Simulation summary

compound  case  functional  effective coordination number (ECN) of Cl  average bond distance of Cl to its bonded neighbors [Å]
monoclinic (P21/c) ZrO2 where Sc occupies 6.25% of the cation sites and Cl occupies 3.12% of the anion sites  fully relaxed, single Zr30Sc2O62Cl2 SQS  r2SCAN+rVV10  3.3  2.545